First-principles data

We ran transition-state theory on rev-vdW-DF2//r²SCAN+rVV10 on the reaction [C4H9Si]H* + Hf(NMe2)4 → [C4H9Si]Hf(NMe2)3* + HNMe2 (Hf(NMe2)4 = tetrakis(dimethylamido)hafnium) at a full inhibitor layer of butylsilane (bound by SiH3(nBu) → SiC4H10* + H2; 6.3 per nm²), less one molecule per cell, on clean Ru(0001) (1.57 nm² periodic slab, gas held at 10 Pa) (remark: not checked against measurements; from a constrained structure, not a true saddle; the reference layer relaxed to a lower form; with estimated vibrations) and found that its log10 of the rate constant from the adsorbed state in s⁻¹ at 250 °C is -69.5.

We ran transition-state theory on rev-vdW-DF2//r²SCAN+rVV10 on the reaction Ru(EtCp)2 → Ru(EtCp)* + EtCp* (with further changes of bonds; Ru(EtCp)2 = bis(ethylcyclopentadienyl)ruthenium) on dimerized Ge(100)-(2×1) surface saturated with one H atom per dimer atom (1.28 nm² periodic slab, gas held at 10 Pa) (remark: this method missed its lab check on sticking probabilities; a lower path may exist; other bonds change too; with estimated vibrations) and found that its log10 of the rate constant from the adsorbed state in s⁻¹ at 250 °C is -14.9.

When the reaction O-[C3H9Si]* + Ru(acac)3 → O-Ru(acac)2* + [C3H9Si]acac (Ru(acac)3 = tris(acetylacetonato)ruthenium) at a full inhibitor layer of (dimethylamino)trimethylsilane (bound by SiMe3(NMe2) + H* → SiC3H9* + C2H7N; 2.8 per nm²), less one molecule per cell, on amorphous SiO2 with 4.1 OH/nm² (1.45 nm² periodic slab, gas held at 10 Pa) is calculated with transition-state theory on HSE06-D3(BJ)//r²SCAN+rVV10 (remark: not checked against measurements; a higher saddle may lie on the way; crowded by its periodic images; one patch of a glass that a learned potential made; the slab has a lower form; with estimated vibrations), the log10 of the rate constant from the adsorbed state in s⁻¹ at 250 °C is -24.2.

We ran transition-state theory on optB88-vdW//r²SCAN+rVV10 on the reaction HfCp(NMe2)3 → Hf(NMe2)3* + C5H5* (with further changes of bonds; HfCp(NMe2)3 = (cyclopentadienyl)tris(dimethylamido)hafnium) on NiSi(010) (bare, space group Pnma, shortest axis b) (1.13 nm² periodic slab, gas held at 10 Pa) (remark: r2SCAN+rVV10 missed its lab check on sticking probabilities; a lower path may exist; crowded by its periodic images; other bonds change too; the slab has a lower form; with estimated vibrations) and found that its log10 of the rate constant from the adsorbed state in s⁻¹ at 250 °C is -2.5.

When the reaction O-[C6H11]* + Hf(NMe2)4 → O-Hf(NMe2)3* + [C6H11]NMe2 (Hf(NMe2)4 = tetrakis(dimethylamido)hafnium) at a full inhibitor layer of 3-hexyne (bound by hexyne + H* → C6H11*; 3.1 per nm²) on O-terminated TiN(111) with 1 ML O on the sites of the next N layer and H on 1/3 of the O atoms (1.62 nm² periodic slab, gas held at 10 Pa) is calculated with transition-state theory on optB88-vdW//r²SCAN+rVV10 (remark: not checked against measurements; from a constrained structure, not a true saddle; other bonds change too; with estimated vibrations), the log10 of the rate constant from the adsorbed state in s⁻¹ at 250 °C is -50.4.

We ran transition-state theory on ωB97M-V//r²SCAN+rVV10 on the reaction O-H* + Hf(NMe2)4 → O-Hf(NMe2)3* + HNMe2 (Hf(NMe2)4 = tetrakis(dimethylamido)hafnium) at a full inhibitor layer of imidazole (bound by imidazole + OH* → C3H3N2* + H2O; 3.3 per nm²), less one molecule per cell, on amorphous HfO2 with 6.7 OH/nm² (1.19 nm² periodic slab, gas held at 10 Pa) (remark: not checked against measurements; from a constrained structure, not a true saddle; one patch of a glass that a learned potential made; with estimated vibrations) and found that its log10 of the rate constant from the adsorbed state in s⁻¹ at 250 °C is 9.2.

When the reaction Mo(NtBu)2(NMe2)* + H2 → MoH(NtBu)(NHtBu)(NMe2)* (with further changes of bonds) on amorphous TiO2 with 4.1 OH per nm², carrying the product of O-H* + Mo(NtBu)2(NMe2)2 → O-Mo(NtBu)2(NMe2)* + HNMe2 (1.46 nm² cell, gas at 10 Pa) is calculated with transition-state theory on HSE06-D3(BJ)//r²SCAN+rVV10 (remark: not checked against measurements; one patch of a glass that a learned potential made; other bonds change too; the precursor's own reaction is doubtful; with estimated vibrations), the log10 of the rate constant from the adsorbed state in s⁻¹ at 250 °C is 7.5.

When the reaction Ru(PhEt)* + H2 → RuH(PhEt·H)* on amorphous MoO3 with 4.1 OH per nm² (a model of molybdenum's native oxide), carrying the product of Ru(PhEt)(Et-chd) → Ru(PhEt)* + Et-chd (1.46 nm² periodic slab, gas held at 10 Pa) is calculated with transition-state theory on rev-vdW-DF2//r²SCAN+rVV10 (remark: not checked against measurements; a lower path may exist; a structure isn't fully relaxed; an approximate top, which may be no true saddle; includes a rearrangement of the surface; its electronic state is in doubt; one patch of a glass that a learned potential made; the precursor's own reaction is doubtful; with estimated vibrations), the log10 of the rate constant from the adsorbed state in s⁻¹ at 250 °C is 4.8.

We ran transition-state theory on optB88-vdW//r²SCAN+rVV10 on the reaction N-H* + HfCl4 → N-HfCl3* + HCl at a full inhibitor layer of octylphosphonic acid (bound by OctPO3H2 + NH2* → PC8H18O3* + NH3; 4.3 per nm²), less one molecule per cell, on amorphous Si3N4 with 4.3×10¹⁴ cm⁻² NH2 and 4.3×10¹⁴ cm⁻² NH (1.16 nm² periodic slab, gas held at 10 Pa) (remark: not checked against measurements; its edge-sharing tetrahedra may be unusually reactive; one patch of a glass that a learned potential made; the reference layer relaxed to a lower form; the slab has a lower form; with estimated vibrations) and found that its log10 of the rate constant from the adsorbed state in s⁻¹ at 250 °C is -5.3.

We ran transition-state theory on optB88-vdW//r²SCAN+rVV10 on the reaction [C4H10Si]H* + Hf(NMe2)4 → [C4H10Si]Hf(NMe2)3* + HNMe2 (Hf(NMe2)4 = tetrakis(dimethylamido)hafnium) at a full inhibitor layer of butylsilane (bound by SiH3(nBu) → SiC4H11* + ½ H2; 4.7 per nm²) on clean W(110) (1.48 nm² periodic slab, gas held at 10 Pa) (remark: not checked against measurements; from a constrained structure, not a true saddle; with estimated vibrations) and found that its log10 of the rate constant from the adsorbed state in s⁻¹ at 250 °C is -39.4.

We ran transition-state theory on HSE06-D3(BJ)//r²SCAN+rVV10 on the reaction O-[C6H11]* + Hf(NMe2)4 → O-Hf(NMe2)3* + [C6H11]NMe2* (Hf(NMe2)4 = tetrakis(dimethylamido)hafnium) at a full inhibitor layer of 3-hexyne (bound by hexyne + H* → C6H11*; 2.8 per nm²), less one molecule per cell, on wurtzite-type CoO(0001) surface with a bridging OH coverage of 5.7 nm⁻² (model of the native oxide of Co) (1.40 nm² periodic slab, gas held at 10 Pa) (remark: not checked against measurements; an unconfirmed saddle; with estimated vibrations) and found that its log10 of the rate constant from the adsorbed state in s⁻¹ at 250 °C is -8.9.

We ran transition-state theory on HSE06-D3(BJ)//r²SCAN+rVV10 on the reaction Ru(dmpd)2 → Ru(dmpd)* + dmpd* (Ru(dmpd)2 = bis(2,4-dimethylpentadienyl)ruthenium) on amorphous Al2O3 with 7.2 OH/nm² (2.22 nm² periodic slab, gas held at 10 Pa) (remark: r2SCAN+rVV10 missed its lab check on sticking probabilities; a higher saddle may lie on the way; an approximate top, which may be no true saddle; one patch of a glass that a learned potential made; other bonds change too; the slab has a lower form; with estimated vibrations) and found that its log10 of the rate constant from the adsorbed state in s⁻¹ at 250 °C is -13.8.

When the reaction MoCl5 → MoCl4* + Cl* at a full inhibitor layer of butylphosphonic acid (bound by BuPO3H2 → PC4H10O3* + ½ H2; 5.2 per nm²) on bare cubic TaN(100), distorted (1.54 nm² cell, gas at 10 Pa) is calculated with transition-state theory on optB88-vdW//r²SCAN+rVV10 (remark: not checked against measurements; a structure isn't fully relaxed; each molecule is taken to wait as the bound ion; from a constrained structure, not a true saddle; its electronic state is in doubt; the adsorbed precursor is ionized, so this holds only at about one per cell; the ideal slab's distortion is peculiar to this cell; with estimated vibrations), the log10 of the rate constant from the adsorbed state in s⁻¹ at 400 °C is -32.5.

When the reaction C4H7O* + H2 → C4H8O + H* at a full inhibitor layer of butanoic acid (bound by nPrCOOH → C4H7O* + O* + ½ H2; 3.9 per nm²) on clean Mo(110) (1.54 nm² periodic slab, gas held at 10 Pa) is calculated with transition-state theory on optB88-vdW//r²SCAN+rVV10 (remark: r2SCAN+rVV10 missed its lab check on layers' densities and losses; the top comes before the co-reactant splits; with estimated vibrations), the log10 of the rate constant from the adsorbed state in s⁻¹ at 250 °C is 12.8.

We ran transition-state theory on rev-vdW-DF2//r²SCAN+rVV10 on the reaction Ru(tmm)(CO)3 → Ru(tmm)(CO)2* + CO* (Ru(tmm)(CO)3 = tricarbonyl(trimethylenemethane)ruthenium) at a full inhibitor layer of 1-hexyne (bound by BuCCH → C6H9* + ½ H2; 6.1 per nm²) on clean Cu(111) (1.48 nm² periodic slab, gas held at 10 Pa) (remark: not checked against measurements; a surface atom is drawn up, over an unknown barrier; from a constrained structure, not a true saddle; its electronic state is in doubt; with estimated vibrations) and found that its log10 of the rate constant from the adsorbed state in s⁻¹ at 250 °C is -19.5 and its log10 of the reaction probability per impingement at T = 250 °C is -35.9.

When the reaction Hf(NMe2)4 → Hf(NMe2)3* + NMe2* (Hf(NMe2)4 = tetrakis(dimethylamido)hafnium) at a full inhibitor layer of aniline (bound by aniline → C6H6N* + ½ H2; 3.0 per nm²) on bare Rh(111) (0.99 nm² cell, gas at 10 Pa) is calculated with transition-state theory on optB88-vdW//r²SCAN+rVV10 (remark: not checked against measurements; an unconfirmed saddle; its electronic state is in doubt; r2SCAN+rVV10's magnetism here may be an artefact; the inhibitors move aside, over an unknown barrier; with estimated vibrations), the log10 of the rate constant from the adsorbed state in s⁻¹ at 250 °C is -6.0.

When the reaction MoO2Cl2 → MoOCl2(H)* + O* (in which the surface's Si-Ge bond parts, with what it took from the surface in brackets, with further changes of bonds) on Si0.5Ge0.5(100):OH,H with OH on Si and H on Ge in each dimer, alternating sides along the row (1.22 nm² periodic slab, gas held at 10 Pa) is calculated with transition-state theory on rev-vdW-DF2//r²SCAN+rVV10 (remark: this method missed its lab check on sticking probabilities; a lower, reacted state exists; one random arrangement of the alloy; with estimated vibrations), the log10 of the rate constant from the adsorbed state in s⁻¹ at 250 °C is 4.9.

We ran transition-state theory on ωB97M-V//r²SCAN+rVV10 on the reaction Si-H* + Hf(NEtMe)4 → Si-NEtMe* + HfH(NEtMe)3 (Hf(NEtMe)4 = tetrakis(ethylmethylamido)hafnium) on hydrogen-terminated silicon (110) surface with one H atom on each topmost Si (1.25 nm² periodic slab, gas held at 10 Pa) (remark: r2SCAN+rVV10 missed its lab check on sticking probabilities; crowded by its periodic images; from a constrained structure, not a true saddle; with estimated vibrations) and found that its log10 of the rate constant from the adsorbed state in s⁻¹ at 250 °C is -0.5.

We ran transition-state theory on HSE06-D3(BJ)//r²SCAN+rVV10 on the reaction O-H* + MoO2Cl2 → O-MoOCl2(OH)* on rutile SnO2(110) terminated by 4.7 terminal and 4.7 bridging OH groups per nm² (1.29 nm² periodic slab, gas held at 10 Pa) (remark: r2SCAN+rVV10 missed its lab check on sticking probabilities; a lower path may exist; other bonds change too; sensitive to the slab's thickness; with estimated vibrations) and found that its log10 of the rate constant from the adsorbed state in s⁻¹ at 250 °C is 8.2.

We ran transition-state theory on ωB97M-V//r²SCAN+rVV10 on the reaction O-H* + Ru(cymene)(chd) → O-Ru(chd)(cymene·H)* (Ru(cymene)(chd) = (1,3-cyclohexadiene)(p-cymene)ruthenium) on amorphous Ta2O5 with 4.7 OH/nm² (1.27 nm² periodic slab, gas held at 10 Pa) (remark: r2SCAN+rVV10 missed its lab check on sticking probabilities; a lower path may exist; one patch of a glass that a learned potential made; the slab has a lower form; with estimated vibrations) and found that its log10 of the rate constant from the adsorbed state in s⁻¹ at 250 °C is -4.7.

When the reaction [C6H6N]* + Zr(NMe2)4 → NMe2* + [C6H6N]Zr(NMe2)3* (Zr(NMe2)4 = tetrakis(dimethylamido)zirconium) at a full inhibitor layer of aniline (bound by aniline + OH* → C6H6N* + H2O; 2.3 per nm²) on hydroxylated monoclinic ZrO2(-111), with 4.5 bridging OH per nm² (1.33 nm² cell, gas at 10 Pa) is calculated with transition-state theory on ωB97M-V//r²SCAN+rVV10 (remark: not checked against measurements; from a constrained structure, not a true saddle; the top lies beyond the product, and no barrier on the way was located; with estimated vibrations), the log10 of the rate constant from the adsorbed state in s⁻¹ at 250 °C is 4.8.